Simulation summary

At the r²SCAN level, MgCdZn2Se4 [I-42m] shows a crystallographic density D_x of 4.84 g/cm3, a decomposition energy ΔE_d (compound minus competing phases) of 17 meV/atom and a cohesion energy of 2.95 eV atom⁻¹.
At the r²SCAN level, YAlS3 [Ama2, #40] shows a crystallographic density D_x of 2.66 g/cm3, a decomposition energy ΔE_d (compound minus competing phases) of 38 meV/atom and a cohesion energy of 5.12 eV atom⁻¹.
According to r²SCAN, Ba2PdGa7 [P4mm, #99] has a crystallographic density D_x of 6.51 g/cm3, a decomposition energy ΔE_d (compound minus competing phases) of 10 meV/atom, a cohesion energy of 3.36 eV atom⁻¹ and a density of states at the Fermi energy of 0.37 per eV per atom.
According to r²SCAN, Mn4RuGa5 [P4/mmm] has a crystallographic density D_x of 7.85 g/cm3, a decomposition energy ΔE_d (compound minus competing phases) of 63 meV/atom, a cohesion energy of 3.56 eV atom⁻¹ and a density of states at the Fermi energy of 0.45 per eV per atom.
At the r²SCAN level, ZrCuGe2 [P4/nmm, #129] shows a crystallographic density D_x of 7.55 g/cm3, a decomposition energy ΔE_d (compound minus competing phases) of -15 meV/atom, a cohesion energy of 4.84 eV atom⁻¹ and a density of states at the Fermi energy of 0.40 per eV per atom.
Experimentally, TaSe2 (P-6m2) has a density of 8.665 g/cm³ (4Ha). According to r2SCAN+rVV10, 4Ha-tantalum diselenide has a crystallographic density D_x of 8.42 g/cm3, a decomposition energy ΔE_d (compound minus competing phases) of -68 meV/atom and a density of states at the Fermi energy of 0.45 per eV per atom.
At the r²SCAN level, Li5Ba3Cu2 [P4/mbm] shows a crystallographic density D_x of 3.20 g/cm3, a decomposition energy ΔE_d (compound minus competing phases) of 60 meV/atom, a cohesion energy of 2.14 eV atom⁻¹ and a density of states at the Fermi energy of 0.49 per eV per atom.
Experimentally, BaGa2Se4 (Cccm) has a density of 4.78 g/cm³ (SrAl2Se4 type, directly measured density). At the r2SCAN+rVV10 level, BaGa2Se4 [Cccm, #66] shows a crystallographic density D_x of 4.91 g/cm3, a decomposition energy ΔE_d (compound minus competing phases) of -29 meV/atom and a cohesion energy of 4.00 eV atom⁻¹.
At the r²SCAN level, Ti2Pt3 [Cmcm] shows a crystallographic density D_x of 14.51 g/cm3, a decomposition energy ΔE_d (compound minus competing phases) of 14 meV/atom, a cohesion energy of 6.27 eV atom⁻¹ and a density of states at the Fermi energy of 0.56 per eV per atom.
Experiment gives Pd2Si (P-62m) a density of 9.589 g/cm³ (Fe2P type, X-ray density). At the r²SCAN level, hexagonal palladium silicide shows a crystallographic density D_x of 9.44 g/cm3, a decomposition energy ΔE_d (compound minus competing phases) of -102 meV/atom, a cohesion energy of 4.97 eV atom⁻¹ and a density of states at the Fermi energy of 0.19 per eV per atom.
According to r2SCAN+U, Mg2V3O8 [P63mc, #186] has a crystallographic density D_x of 3.99 g/cm3 and a decomposition energy ΔE_d (compound minus competing phases) of 53 meV/atom.
According to r²SCAN, TaMo8 [I4/mmm, #139] has a crystallographic density D_x of 11.02 g/cm3, a decomposition energy ΔE_d (compound minus competing phases) of 3 meV/atom, a cohesion energy of 5.95 eV atom⁻¹ and a density of states at the Fermi energy of 0.44 per eV per atom.
As measured, BaPo (Fm-3m) has a density of 6.3 g/cm³ (halite type). At the r²SCAN level, BaPo [Fm-3m] shows a crystallographic density D_x of 6.16 g/cm3, a decomposition energy ΔE_d (compound minus competing phases) of -281 meV/atom and a cohesion energy of 3.99 eV atom⁻¹.
According to r2SCAN+rVV10, La3AgO [Cmcm, #63] has a crystallographic density D_x of 7.11 g/cm3, a cohesion energy of 5.06 eV atom⁻¹ and a density of states at the Fermi energy of 0.97 per eV per atom.
According to r2SCAN+rVV10, FePt2 [I4/mmm] has a crystallographic density D_x of 17.35 g/cm3, a decomposition energy ΔE_d (compound minus competing phases) of 4 meV/atom, a cohesion energy of 5.98 eV atom⁻¹ and a density of states at the Fermi energy of 0.57 per eV per atom.
At the r²SCAN level, TbMnSi [P4/nmm, #129] shows a crystallographic density D_x of 6.91 g/cm3, a decomposition energy ΔE_d (compound minus competing phases) of -14 meV/atom and a density of states at the Fermi energy of 0.41 per eV per atom.